| compound | symmetry | method | remark | result |
|---|---|---|---|---|
| ZnPt2RhMg2Y3 | Amm2 | r²SCAN | - | elastic constant (C44) 32.1 GPa; elastic constant (C55) 44.7 GPa; elastic constant (C66) 43.8 GPa |
| Ga3Pt4Ba2Si | P-4m2 | r²SCAN | elastically unstable | elastic constant (C11) 137 GPa; elastic constant (C12) 68.7 GPa; elastic constant (C13) 75.0 GPa; elastic constant (C33) 112 GPa; elastic constant (C44) 36.8 GPa; elastic constant (C66) -3.9 GPa |
| Nb6MnK2Cl18 | R-3 | r2SCAN+U | - | elastic constant (C11) 48.9 GPa; elastic constant (C12) 16.3 GPa; elastic constant (C13) 17.6 GPa; elastic constant (C33) 62.5 GPa; elastic constant (C44) 18.4 GPa; elastic constant (C14) -2.6 GPa |
| MoNbO4 | Cmmm | r2SCAN+U | - | elastic constant (C11) 488 GPa; elastic constant (C12) 25.3 GPa; elastic constant (C13) 209 GPa; elastic constant (C22) 406 GPa; elastic constant (C23) 122 GPa; elastic constant (C33) 428 GPa |